First-principles data

Formula, Space group, Case, Theory, Remark, Result, experiment
Fe2Ni3, No. 12, -, LDA, -, D(E) averaged from about 0.2 eV below to about 0.2 eV above E_F 0.951 states/eV per atom; spin polarisation of the electronic states near the Fermi level -60.11 %; maximum spin magnetic moment on a single atom 2.557 μB, -
SnCuS2, No. 99, "2D sheet, 1-layer slab", rev-vdW-DF2, doubtful, work function φ 4.68 eV, -
Hf3ZrO8, I-42m, "neutral Hf vacancy (site 1 of 2), 24-atom cell, from the pure elements", WC, doubtful: it includes the strain energy of another functional's geometry, formation energy 17.07 eV, -
Cs2SnCl6 (cesium chlorostannate), No. 225, "(111)-oriented surface, slab thickness = 5.8 Å", LDA, -, average distance from each atom to its closest neighbor 2.659 angstrom; distance between the top and bottom atomic planes of the slab 2.786 angstrom; shortest interatomic contact 2.433 angstrom, -
W2S3Se, No. 156, "Cr_W center (next to 6 S), 1 out of 8", PBE+D3(BJ), doubtful, ΔE_sub 0.65 eV, -
Cd3Mg4ZnS5Se3, No. 8, -, PET-MAD-S 1.6 (machine-learned potential), -, bulk modulus B 56 GPa, -
half-Heusler MgCuBi, No. 216, -, PBEsol, -, D(E) averaged from about 0.4 eV below to about 0.4 eV above E_F 0.177 states/eV per atom, -
beta-trisilicon tetranitride, No. 176, "neutral N_i center, Si-rich limit, 28-atom supercell", PBE+D3, doubtful: it includes the strain energy of another functional's geometry, formation energy 7.23 eV, -
YSc3InN5, R3m, "Si substituting for N (site 4 of 5), 1 in 15", SCAN, -, theoretical maximum gap around the Fermi energy 0.401 eV; theoretical ε(lowest unoccupied) − ε(highest occupied) 0.000 eV, -
In2Ga2Se3Te, No. 156, biaxially strained by -3% in the ordered crystal's own (0001) plane, PBE+D3(BJ), -, a 3.849 angstrom; unit cell dimension c 16.79 angstrom, -
CdAu3P6, No. 5, -, SevenNet-l3i5 (machine-learned potential), -, volume per atom 20.2 Å^3/atom, -
Pb3ZrTi2O9, No. 99, "neutral V_O center (site 6 of 6), 30 atoms per supercell, pure elements as reference", vdW-DF-cx, doubtful: it includes the strain energy of another functional's geometry, formation energy 5.46 eV, -
hcp Cu, P63/mmc, "(0001) surface, 10.5 Å film", EAM (force field), -, surface energy per unit area 1.22 J m-2, "Cu (Fm-3m): mean surface energy 1.73 J/m² (at high temperature, in vacuum or inert gas, zero creep)"
Ti2CoIrSb2, P-4m2, -, PET-OMat-S (machine-learned potential), -, excess enthalpy over a mechanical mixture of F-43m TiCoSb and F-43m TiIrSb 14.49 meV/atom, -
TaNb, -, "slab model of the (100) surface, ~10 Å thick ({100} of the parent cubic lattice), outermost Nb replaced by Hf", PBEsol, -, average distance from each atom to its closest neighbor 2.778 angstrom; thickness between the outermost atoms 8.236 angstrom; shortest interatomic distance between a substituted site and the remainder of the film 2.848 angstrom, -
TiAl (titanium monoaluminide), No. 12, "Nb_Ti center, 1 out of 18", PBEsol, -, ΔE_sub 0.37 eV, -
Zn2SSe, No. 115, "neutral V_Se center, (001)-oriented, in-plane biaxial strain of -1%, supercell size 32 atoms", PBE, -, average nearest-neighbor outward relaxation at the defect site -0.149 angstrom; largest host-atom relaxation distance 0.696 angstrom, -
CoNiAl2 (110) surface, No. 123, slab thickness = 7.9 Å, r2SCAN, -, work function φ 4.88 eV, -
Sr2AsH, P4/mmm, "Si substituting for As, under -1% of biaxial strain in the (001) plane (on the ordered crystal's own axes), 1 in 8", PBE, -, D(E) averaged from about 0.4 eV below to about 0.4 eV above E_F 0.135 states/eV per atom, -
InAl2P2As, Imm2, -, PBEsol, -, lowest ω_opt(Γ) (< 0 if imaginary) 76.64 cm-1, -
Mg5CdO6 (100) surface, No. 12, slab thickness = 13.9 Å, PBE+D3, doubtful: it includes the strain energy of another functional's geometry, surface energy per unit area 2.73 J m-2, -
ZrN (zirconium(III) nitride), No. 194, "(10-10)-oriented surface, slab thickness = 11.0 Å", r2SCAN, doubtful: it includes the strain energy of another functional's geometry, surface energy per unit area 2.21 J m-2, -
ZrAlN2, P-3m1, -, PBE, -, volume per atom 10.6 Å^3/atom, -
Cs2SnBr2I4, No. 139, -, SevenNet-l3i5+D3(BJ) (machine-learned potential), -, bulk modulus B 12 GPa, -
LaYTa2O8, P2, "Cl substituting for O (site 1 of 4), 6.25% Cl", vdW-DF-C09, -, total magnetization of the cell 1 μB; maximum spin magnetic moment on a single atom 0.567 μB, -
W2MoSi6, No. 21, "neutral V_Mo center, 36 atoms per supercell, pure elements as reference", r2SCAN, doubtful: it includes the strain energy of another functional's geometry, formation energy 2.98 eV, -
Hf2TiC3, No. 164, "neutral V_Ti center, 24 atoms per supercell, pure elements as reference", r²SCAN+rVV10, doubtful: it includes the strain energy of another functional's geometry, formation energy 9.68 eV, -
zinc-blende gallium mononitride, -, -, PBEsol, -, a 4.496 angstrom; density 6.118 g/cm^3; average distance from each atom to its closest neighbor 1.947 angstrom; mean nearest-neighbour (NN) distance of gallium for a coordination number of 4 1.947 angstrom, "a = 4.52 Å (3C, 298 K), density 6.095 g/cm³ (zincblende)"
NbMo, I41/amd, "(110) surface, 4.5 Å film", PET-OMat-S (machine-learned potential), -, surface energy per unit area 2.38 J m-2, -
ZrPbSi3Ge5, No. 44, -, PBE, doubtful: it includes the strain energy of another functional's geometry, ΔE_f 0.25 eV atom⁻¹, -
Al4As3P, No. 215, -, WC, -, volume per atom 22.6 Å^3/atom, -
Nb2Cr2CN, No. 99, -, PET-OMat-S (machine-learned potential), -, isotropic shear modulus μ (Hill approximation) 136.3 GPa; Hill-averaged Young's modulus 347.3 GPa; single-crystal elastic constant C11 409.8 GPa; single-crystal elastic constant C12 213.1 GPa; single-crystal elastic constant C13 147.9 GPa; single-crystal elastic constant C33 466.2 GPa, -